Calculated properties

Compound	Space group	Case	Functional	Work function [eV]
HfTe2	R-3m	(0001) surface	r²SCAN+D4	4.86
Li₂MgAg(331)	No. 225	-	r2SCAN meta-GGA	3.29
Zr₃N₂(011̄5)	No. 166	-	DFT (PBEsol)	3.36
Nb₁₉Ge₅(011̄1)	No. 147	-	r2SCAN meta-GGA	3.81
PtAuTe₄(100)	No. 10	-	r²SCAN+rVV10	4.86
K₅O(001)	No. 59	-	r2SCAN meta-GGA	2.33
Heusler Co₂FeSi(211)	-	-	r2SCAN meta-GGA	4.31
CaFeH₃(111)	No. 221	-	r2SCAN meta-GGA	3.15
Sc₅As₄Te(001)	No. 71	-	r2SCAN meta-GGA	3.52
inverse perovskite Sc₃InN(210)	-	-	r2SCAN meta-GGA	3.33
ordered PtHg₀.₅Cd₀.₅(112)	No. 139	-	r2SCAN meta-GGA	4.77
TiNiPt₂(212)	No. 123	spin polarization neglected	r2SCAN meta-GGA	4.63
W7N	I4/m	(112) surface	r2SCAN meta-GGA	4.58
Hf₃C₂N(010)	No. 71	-	r2SCAN meta-GGA	3.00
DySc₂Ta₃N₆(0001)	No. 193	-	r2SCAN meta-GGA	3.29
LiRh₃Ge₆(101̄1)	No. 164	-	r2SCAN meta-GGA	4.22
BiAsSe2	R-3m	(11-23) surface	DFT (PBEsol)	4.51
Ti₂CO(0001)	No. 166	-	r2SCAN meta-GGA	4.64
PtCu₃Be₄(213)	No. 139	-	r2SCAN meta-GGA	4.63
CsK8Br	I4/mmm	(116) surface	r²SCAN+rVV10	2.14
LiTi₃S₄(0001)	No. 164	-	r2SCAN meta-GGA	1.99
ScAu₂Sn(211)	No. 225	-	r2SCAN meta-GGA	4.12
Au₂Zn₃(110)	No. 139	-	r2SCAN meta-GGA	4.72
Li2Ge3B12	P42/mmc	(210) surface	r2SCAN meta-GGA	3.93